DFT-r2SCAN predicts that V_O near the HfO₂/Ge(001) interface (0.2 Å into the amorphous HfO2 from interface 2, the lower (001) face of Ge against HfO2, at a site bonded to 2 Ge + 1 Hf) (remark: one site in one model; shallow levels aren't counted; includes a wider rearrangement of the stack) has a stable defect charge state q from VBM to CBM of Ge of 0.00 e. DFT-HSE06 gives a Ge dangling bond (backed by two Ge and one O) with added Cl near the interface of Al2O3 on Ge(001) (0.2 Å into the Ge from interface 2, the lower (001) face of Ge against Al2O3) (remark: one site in one model; shallow levels aren't counted; a lower structure may be missing) a stable defect charge state q from VBM to CBM of Ge of 0.00 e. HISS predicts that Ge_3≡Ge• with added NH₂ near the interface of GeO₂ on Ge(001) (1.4 Å deep in Ge, measured from interface 2) (remark: one site in one model; shallow levels aren't counted; a lower structure may be missing; the passivant also bonds to other atoms; its depth differs with its charge) has a stable defect charge state q from VBM to CBM of Ge of 0.00 e.